DFT results

When Sn2Ge5Si in P3m1 (-2.4% biaxial strain in the (0001) plane) is calculated with DFT (PBEsol), the strain normal to the (0001) plane is 1.082 %.